Computed values

Ga₃In₉S₅Se₆Te (No. 157), -3% (0001) biaxial strain; PET-OMAD-S+D3(BJ) (machine-learned potential); energy difference ΔE with respect to the unstrained lattice 14.18 meV per atom; average of the two in-plane principal stresses (tension taken as positive) -3.101 GPa
wurtzite boron phosphide (No. 186), +2% (0001) biaxial strain; PET-OMat-S+D3(BJ) (machine-learned potential); energy difference ΔE with respect to the unstrained lattice 12.71 meV per atom; average of the two in-plane principal stresses (tension taken as positive) 8.579 GPa
HgZn4S3Se2 (Cm), +2% biaxial strain in the (0001) plane, other dimensions held; Stillinger-Weber (force field); energy difference ΔE with respect to the unstrained lattice 8.882 meV per atom; average of the two in-plane principal stresses (tension taken as positive) 3.195 GPa
Nb₃O₈W (No. 12), ε_[010] = -1.5%, uniaxial; PBE; energy difference ΔE with respect to the unstrained lattice 2.092 meV per atom; axial stress under uniaxial loading (tensile positive) -4.567 GPa
ordered Sn₀.₅Si₀.₅C (No. 186), applied [11̄00]–[0001] shear of +1.5%; PET-OMat-S (machine-learned potential); energy difference ΔE with respect to the unstrained lattice 0.823 meV per atom; shear stress 1.346 GPa
ordered Ba₀.₅Sr₀.₅HfO₃ (No. 123), -1.5% (001) biaxial strain; PET-OMAD-S (machine-learned potential); energy difference ΔE with respect to the unstrained lattice 7.918 meV per atom; average of the two in-plane principal stresses (tension taken as positive) -6.231 GPa
gamma-cuprous bromide, +3% (001) biaxial strain; PET-OMAD-S (machine-learned potential); energy difference ΔE with respect to the unstrained lattice 3.097 meV per atom; average of the two in-plane principal stresses (tension taken as positive) 0.813 GPa
Ag₉AuIn₂ (No. 65), -1.2% (001) biaxial strain; PET-OMAD-S (machine-learned potential); energy difference ΔE with respect to the unstrained lattice 1.542 meV per atom; average of the two in-plane principal stresses (tension taken as positive) -1.268 GPa